DFT (r2SCAN) run on SnSSe, As atom occupying a Se lattice site (As_Se) in a sheet, As doping level: 14.3% finished: net μ_spin per cell = 0.981 μB, max. atomic spin moment ms = 0.171 μB
DFT (r2SCAN) run on NbW3 (Cmmm), (010) surface, 9.0 Å film finished: DOS within ~0.2 eV of EF = 0.677 states/eV per atom
DFT (PBE) run on In2AlP2As (P3m1), (11-20) surface, 4.2 Å film finished: electron affinity = 3.62 eV
PBE+U run on Pb3HfZrTiO9 (P3m1) finished: volume per atom = 14.2 A^3/atom
PET-MAD-S 1.6 (machine-learned potential) run on chalcopyrite ZnGeP2 (I-42d), neutral P on the Ge site (P_Ge), 32-site supercell, all Δμ = 0 relative to the elemental phases finished: formation energy E_f = 0.75 eV
hybrid DFT (HSE06) run on Al5P4As (R3m), (11-20) surface plane, d_slab = 7.8 Å finished: electron affinity = 4.09 eV
PW91 run on MgLu, (11-20)-oriented slab, ca. 10 Å thick, outermost lutetium exchanged for yttrium finished: electron work function = 2.42 eV
DFT (PBEsol) run on NiCuAl5 (R3m), In atom occupying an Al lattice site (In_Al) (site 3 of 5), substitution level 1/20 finished: substitutional energy = 0.84 eV
HSE06@PBE run on LiCa4GaAs4 (Cm) finished: theoretical Eg = 0.80 eV
DFT (PBEsol) run on SnSiGe2 (Pmn21), (100) surface, 6.2 Å film, hydrogen-capped finished: ionization potential (IP) = 4.66 eV
PET-MAD-S 1.6 (machine-learned potential) run on rocksalt TlBr (Fm-3m) finished: formation energy = -1.08 eV/atom [observed: TlBr (Pm-3m): formation enthalpy = -172.7 kJ/mol (298 K)]
PET-OMAD-S+D3(BJ) (machine-learned potential) run on GaAl2As3 (P3m1) finished: volume per atom = 22.2 A^3/atom